[PET-OMat-S (machine-learned potential)] AgBiCuSn (space group P3m1): formation energy from the elements = 0.1 eV/atom
[PET-OMat-S (machine-learned potential)] B2CoNi3 (space group Fmm2): formation energy from the elements = -0.3 eV/atom
[MACE-MPA-0 (machine-learned potential)] Zr3C2 (space group P63/mmc): formation energy from the elements = -0.7 eV/atom
[PET-OMAD-S (machine-learned potential)] Al2InN6Sc3 (space group P-1), P-1 ordering, 36% unlike pairs: formation energy from the elements = -1.4 eV/atom
[PBEsol] CoCuMn2Sb2 (space group R3m) (remark: doubtful: it includes the strain energy of another functional's geometry): formation energy from the elements = 0.0 eV/atom
[SevenNet-l3i5 (machine-learned potential)] Br3ClNa2Pd (space group Amm2): formation energy from the elements = -1.1 eV/atom
[LDA] HfTa (space group R-3m): formation energy from the elements = 0.2 eV/atom
[PBE] PbSeSn2Te2 (space group P3m1): formation energy from the elements = -0.4 eV/atom
[PBEsol] CuGe2Ir (space group Pnnm): formation energy from the elements = -0.2 eV/atom
[MACE-MPA-0 (machine-learned potential)] GaSc3AlN5 (space group R3m): formation energy from the elements = -1.4 eV/atom
[PET-OMAD-S (machine-learned potential)] Sb8Se3Te (space group P3m1) (remark: doubtful: it includes the strain energy of another functional's geometry): formation energy from the elements = -0.1 eV/atom
[PET-OMAD-S (machine-learned potential)] In2N3Y (space group Immm): formation energy from the elements = -0.5 eV/atom
[r2SCAN] In2SeS, sheet: formation energy from the elements = -0.7 eV/atom
[PET-MAD-S 1.6 (machine-learned potential)] InB7P8 (space group P-6m2) (remark: doubtful: it includes the strain energy of another functional's geometry): formation energy from the elements = 0.2 eV/atom
[PET-OMat-S (machine-learned potential)] B2 MgTm: formation energy from the elements = -0.1 eV/atom
[MACE-MPA-0 (machine-learned potential)] InO6Sn2Ta (space group P4/mmm): formation energy from the elements = -1.8 eV/atom
[r2SCAN] PbSiZn (space group P63/mmc): formation energy from the elements = 0.6 eV/atom
[PBEsol] AlCu2InO4 (space group P-3m1): formation energy from the elements = -1.5 eV/atom
[PBEsol] Al5Au4Ga3 (space group P-42m) (remark: doubtful: it includes the strain energy of another functional's geometry): formation energy from the elements = -0.4 eV/atom
[r2SCAN+rVV10] TaZrTe4 (space group P2/m): formation energy from the elements = -0.7 eV/atom
[SCAN] H2HgO4Sn (space group Pmc21) (remark: doubtful: it includes the strain energy of another functional's geometry): formation energy from the elements = -1.2 eV/atom
[r2SCAN] Ge2Sb2S5, sheet (remark: doubtful: it includes the strain energy of another functional's geometry): formation energy from the elements = -0.2 eV/atom
[BLYP] AgInOS (space group R3m): formation energy from the elements = -0.6 eV/atom
[PBE] GaIn2O6Y (space group R3): formation energy from the elements = -2.1 eV/atom
[PBE] Si2TiV (space group R-3m) (remark: doubtful: it includes the strain energy of another functional's geometry): formation energy from the elements = -0.2 eV/atom
[MACE-MPA-0 (machine-learned potential)] CuORb (space group I4/mmm), initial structure: I-4m2: formation energy from the elements = -1.0 eV/atom
[PBE] LuSc2CoSi3 (space group C2/m): formation energy from the elements = -0.8 eV/atom
[PBEsol+D3] Cd2AsCl (space group R-3m) (remark: doubtful: it includes the strain energy of another functional's geometry): formation energy from the elements = -0.3 eV/atom
[r2SCAN+D3(BJ)] Ga2PAs (space group F-43m) (remark: doubtful: it includes the strain energy of another functional's geometry): formation energy from the elements = -0.5 eV/atom
[PBE+U] CrF5Tl2 (space group Cmcm): formation energy from the elements = -2.6 eV/atom
[r2SCAN] NiPd2PtSi4 (space group P4mm) (remark: doubtful: it includes the strain energy of another functional's geometry): formation energy from the elements = -0.5 eV/atom
[rSCAN] AlCo2Ni (space group I4/mmm) (remark: doubtful: it includes the strain energy of another functional's geometry): formation energy from the elements = -0.2 eV/atom